formula	system	functional	remark	surface reaction barrier starting from the adsorbed state [eV]	apparent activation energy relative to the separated reactants [eV]
Si(100)-(2×1) with H-Si-Si-H surface dimers (one H per dimer atom)	reaction Si-H* + HfCl4 → Si-HfCl3* + HCl, 1.18 nm² cell	rev-vdW-DF2//r2SCAN+rVV10	r2SCAN+rVV10 missed its lab check on barriers	1.64	1.22